Computed values

formula; space group; system; measured; functional; remark; result
monoclinic ordered Sn0.5Ge0.5S; Cm, No. 8; (010) surface plane, t_film = 7.9 Å; -; DFT (PBE); -; "average nearest-neighbor distance 2.504 Å; slab thickness d between the centres of the outermost atoms 6.425 Å; minimum atomic pair distance r_min 2.420 Å"
triclinic ordered Hf0.75Zr0.25O2; P1, No. 1; P(O) (site 8 of 8), 1-in-16 replacement; -; HSEsol; -; "calculated width of the largest electronic gap close to EF 1.760 eV; calculated ε(lowest unoccupied) − ε(highest occupied) 1.698 eV; net magnetic moment of the simulation cell (spin only) 1 μB; maximum atom-resolved spin moment 0.385 μB"
monoclinic Al3Ga2InSb6; C2, No. 5; -; -; DFT (PBE); -; "directional harmonic mean hole mass ⟨1/mh*⟩⁻¹ 0.065 mₑ; GaAlSb2–InAlSb2 mixing energy (P-4m2 endmembers as reference) 0.901 meV/atom"
monoclinic Zr3Hf3CN5; P2/m, No. 10; -; -; DFT (r2SCAN); -; density of states N(E) averaged over approximately EF ± 0.4 eV 0.278 states/eV per atom
orthorhombic ordered GaAs0.5Sb0.5; Pmm2, No. 25; -; GaAs0.5Sb0.5 (alloy, F-43m): band gap 0.81 eV; DFT (r2SCAN); -; "calculated width of the largest electronic gap close to EF 0.350 eV; calculated ε(lowest unoccupied) − ε(highest occupied) 0.350 eV"
monoclinic Al2Ga2Sr; C2/m, No. 12; (010) surface plane, t_film = 6.6 Å; -; DFT (PBEsol); -; surface energy σ 0.89 J/m^2
bcc indium; -; Bi(In), 1-in-32 replacement; -; vdW-DF-cx; doubtful; density of states N(E) averaged over approximately EF ± 0.4 eV 0.552 states/eV per atom
chalcopyrite CuBS2; -; (110) surface plane, t_film = 5.3 Å; -; DFT (PBE); -; ionization energy 5.56 eV
orthorhombic IrRu2; Immm, No. 71; (100) surface plane, t_film = 8.1 Å; -; DFT (PBE); -; density of states N(E) averaged over approximately EF ± 0.2 eV 1.427 states/eV per atom
monoclinic AlGa4N3P2; Cm, No. 8; Si(N) (next to 3 Al and 1 Ga), 1-in-9 replacement; -; DFT (r2SCAN); -; substitutional energy 3.24 eV
In4Al3GaP6As2; Pm; -; -; MACE-MPA-0+D3(BJ) (machine-learned potential); -; "polycrystalline shear modulus in the Voigt-Reuss-Hill approximation 28.98 GPa; Young's modulus (Voigt–Reuss–Hill average) 77.39 GPa; ω_max(Γ) of the simulation cell 427.1 cm-1; In2Ga2P3As–In2Al2P3As mixing energy (R3m endmembers as reference) 0.926 meV/atom"
monoclinic VMoS3Te; Pm, No. 6; freestanding sheet, number of layers: 1; -; DFT (r2SCAN); doubtful; E_vac − EF 6.06 eV
trigonal ordered In0.5Al0.5As0.5Sb0.5; P3m1, No. 156; (11-20) surface plane, t_film = 13.0 Å; -; DFT (PBEsol); -; surface energy σ 0.51 J/m^2
monoclinic Ni3CoSi4; Pm, No. 6; V(Ni)^{×} (site 1 of 3), pure-element reservoirs, 32-atom supercell; -; DFT (r2SCAN); doubtful: it includes the strain energy of another functional's geometry; formation energy 2.19 eV
CdCl2-type nickel iodide; -; freestanding sheet, 3 monolayers; -; DFT (PBEsol); not the ground state; magnetic moment 0.66 μB per atom
gallium telluride (GaTe); -; Te(Ga)^{×} (site 3 of 3) in a sheet, simulation box of 36 atoms; -; HSE03; doubtful; calculated width of the largest electronic gap close to EF 0.792 eV